Calculations on the (10-10) surface of Ni2Ge3 in P-3m1 (3.5 Å film) with GGA-PBE yield an average nearest-neighbour interatomic distance of 2.334 Å, a separation of the film's two opposite outermost atomic planes of 2.508 Å and a shortest interatomic distance of 2.324 Å. Calculations on trigonal Cd4As2S (11-20) in P3m1 (6.7 Å film) with GGA-PBEsol yield an average nearest-neighbour interatomic distance of 2.502 Å, a separation of the film's two opposite outermost atomic planes of 5.079 Å and a shortest interatomic distance of 2.378 Å. With GGA-PBE, we obtain for the (100) surface of Pb4SnS4Se in I4mm (6.4 Å film) an average nearest-neighbour interatomic distance of 2.669 Å, a separation of the film's two opposite outermost atomic planes of 4.295 Å and a shortest interatomic distance of 2.434 Å. Calculations on a (110) film of LiZnP (about 8 Å thick, with Ag for the outermost Li) with GGA-PBEsol yield an average nearest-neighbour interatomic distance of 2.424 Å, a z_max − z_min of the atomic positions of 6.414 Å and a nearest-neighbor distance between a substituted site and the rest of the film of 2.533 Å. With GGA-PBE, we obtain for the (10-10) surface of W2AlN in P63/mmc (12.3 Å film) an average nearest-neighbour interatomic distance of 2.253 Å, a separation of the film's two opposite outermost atomic planes of 12.18 Å and a shortest interatomic distance of 2.060 Å. With GGA-PBE, we obtain for the (11-20) surface of CuAlTe2 in R-3m (6.0 Å film) an average nearest-neighbour interatomic distance of 2.734 Å, a separation of the film's two opposite outermost atomic planes of 3.953 Å and a shortest interatomic distance of 2.650 Å. Calculations on tetragonal FeCo2Pt3 (110) in P4/mmm (5.6 Å film) with GGA-PBEsol yield an average nearest-neighbour interatomic distance of 2.597 Å, a separation of the film's two opposite outermost atomic planes of 3.734 Å and a shortest interatomic distance of 2.566 Å. Calculations on a (0001) surface slab of ThCd3 (about 10 Å thick, with Zn for the outermost Cd) with GGA-PBEsol yield an average nearest-neighbour interatomic distance of 2.856 Å, a z_max − z_min of the atomic positions of 7.051 Å and a nearest-neighbor distance between a substituted site and the rest of the film of 2.918 Å. Calculations on monoclinic ordered Hf0.5Ti0.5O2 (001) in P21 (5.0 Å film) with GGA-PBEsol yield an average nearest-neighbour interatomic distance of 1.938 Å, a separation of the film's two opposite outermost atomic planes of 4.372 Å and a shortest interatomic distance of 1.890 Å. With GGA-PBEsol, we obtain for a (11-20)-oriented surface of indium nitride (InN) (3.5 Å film) an average nearest-neighbour interatomic distance of 2.054 Å, a separation of the film's two opposite outermost atomic planes of 1.842 Å and a shortest interatomic distance of 2.054 Å. Calculations on the (110) surface of half-Heusler TiPtGe in F-43m (10.5 Å film) with GGA-PBEsol yield an average nearest-neighbour interatomic distance of 2.511 Å, a separation of the film's two opposite outermost atomic planes of 8.399 Å and a shortest interatomic distance of 2.469 Å. With GGA-PBE, we obtain for rhombohedral ordered In0.5Al0.5N (10-10) in R-3m (4.5 Å film) an average nearest-neighbour interatomic distance of 1.971 Å, a separation of the film's two opposite outermost atomic planes of 7.479 Å and a shortest interatomic distance of 1.764 Å.